Computed values

- SnPt3S4Se4 (space group P-3m1, no. 164), Te-on-S substitution (Te_S) (site 1 of 2), 1 out of 16: PET-MAD-S 1.6 (machine-learned potential) (remark: doubtful: it includes the strain energy of another functional's geometry) ΔE_sub 0.15 eV
- SrO2 (space group C2/c), (010) surface, 7.6 Å film: r²SCAN+rVV10 conduction band minimum below the vacuum level 1.30 eV
- NbGaF6 (space group P312, no. 149), neutral Ga interstitial (Ga_i), calculated in a cell of 24 atoms: LDA total spin magnetic moment of the cell 1 μ_B, largest local spin magnetic moment μ_spin 0.279 μ_B
- V5Mo (space group C2/m), (100) surface, 11.0 Å film: r2SCAN DOS within ~0.2 eV of EF 1.385 states/eV per atom